Computed values

[PBEsol] SrCoGa5 (P4/mmm, No. 123): near-Fermi-level density of states (DOS, window half-width ≈ 0.4 eV) = 0.418 states/eV per atom
[MACE-MPA-0+D3(BJ) (machine-learned potential)] RhTeCl (C2/m, No. 12), two-dimensional crystal, 2-layer: cleavage energy = 0.5 J m⁻²
[r2SCAN] face-centered cubic aluminium, (001) face, 12.0 Å thin film: WF = 4.3 eV; vs experiment: work function = 4.41 eV (fcc, (001) face)
[optPBE-vdW] HfZr2Se3Te3 (P3m1): near-Fermi-level density of states (DOS, window half-width ≈ 0.4 eV) = 0.261 states/eV per atom
[LDA] RbAlS2 (Ama2, No. 40) (remark: doubtful): directionally averaged hole effective mass (harmonic mean) = 2.426 m_0
[HISS] CuHgSI (Pna21, No. 33), (010) face, 8.3 Å thin film: theoretical Eg (direct) = 2.541 eV
[r²SCAN+SOC] W3Mo2Si10 (I4/mmm): near-Fermi-level density of states (DOS, window half-width ≈ 0.4 eV) = 0.100 states/eV per atom
[LDA] rock-salt ScS (Fm-3m): near-Fermi-level density of states (DOS, window half-width ≈ 0.4 eV) = 0.502 states/eV per atom
[r²SCAN+SOC] FeN2 (Pnnm), (010) surface, 4.6 Å film: near-Fermi-level density of states (DOS, window half-width ≈ 0.2 eV) = 0.324 states/eV per atom, highest spin magnetic moment among all atomic sites = 1.877 Bohr magnetons, maximum magnitude of the site-projected orbital moment = 0.048 Bohr magnetons
[r²SCAN+SOC] BaIr (P63/mmc, No. 194), (11-20) face, 7.9 Å thin film: WF = 2.6 eV
[HISS] ordered Mg0.4Zn0.6S (I-4m2, No. 119), (100) face, 7.7 Å thin film: E_vac − E_VBM = 7.4 eV
[HISS] Ag2Sn, thin (100)-oriented layer, approximately 7 Å thick: near-Fermi-level density of states (DOS, window half-width ≈ 0.2 eV) = 0.336 states/eV per atom